DFT results

| Crystal | Symmetry | System | Functional | Remark | Surface energy per unit area [J m-2] |
|---|---|---|---|---|---|
| NbCrP (niobium chromium phosphide) | P-62m, No. 189 | (10-10) slab, 5.5 Å film | r2SCAN | doubtful: it includes the strain energy of another functional's geometry | 2.24 |